DFT results

Q: What does HSE06 give for Ag3NbS4 [P-43m]?
A: The computed least direct gap is 2.89 eV and the computed band gap with spin-orbit coupling is 2.52 eV.

Task: estimate the HSE06 result for Mg4ZnO5 [No. 87].
Answer: computed least direct gap 5.72 eV

Task: estimate the HSE06 result for edgarbaileyite (Hg6Si2O7).
Answer: computed least direct gap 2.55 eV and computed band gap with spin-orbit coupling 2.33 eV

Q: What does r²SCANh give for TaVO5 [Pnma]?
A: The computed least direct gap is 3.43 eV, the density is 4.54 g/cm³ and the energy above competing phases is -40 meV/atom.

Task: estimate the HSE06 result for LiMgAlTeO6 [No. 146].
Answer: computed least direct gap 5.55 eV

Q: What does HSE06+D3 give for Au4NbSb4P7F48 [No. 1]?
A: The computed least direct gap is 3.21 eV and the density is 3.97 g/cm³.

Q: What does HSE06 give for KBa3(CN2)(N3)F4 [No. 67]?
A: The computed least direct gap is 4.31 eV.

Q: What does HSE06 give for SnGeSi6 [No. 160]?
A: The computed least direct gap is 0.72 eV, the computed band gap with spin-orbit coupling is 0.66 eV, the density is 3.39 g/cm³ and the energy above competing phases is 77 meV/atom.